Formula; Functional; Remark; Total-energy difference, adatom at the base of the step minus adatom on the terrace [eV]
isolated Co(ads) at step B (triangular microfacet) of Rh(111); RPBE; -; -0.606
a single Ir adatom at a B step (with a triangular microfacet), with Ti in every second site of its edge, of Ir(111); RPBE; "the adatom is metastable, as it's lower once it enters or rearranges the surface; the added element's arrangement is assumed"; -0.906
isolated Cu adatom at a close-packed step of the Cu(100) surface; r2SCAN+rVV10; -; -0.466
isolated Ir adatom at a close-packed step edge of Mo(110); r2SCAN+rVV10; the slab's magnetism may be an artefact; -0.360
isolated W(ads) at step B (triangular microfacet) of Pt(111); RPBE; the adatom is metastable, as it's lower once it enters or rearranges the surface; -1.096
single Rh adatom at a type-A step edge (square microfacet) of Ru(0001); r2SCAN+rVV10; the slab's magnetism may be an artefact; -1.124
isolated Rh adatom at a close-packed step edge of W(110); RPBE; -; -0.02
isolated Cu(ads) at step B (triangular microfacet) of Co(0001); r2SCAN+rVV10; -; -0.537
single Ag adatom at an A-type step on Ag(111); r2SCAN+rVV10; -; -0.558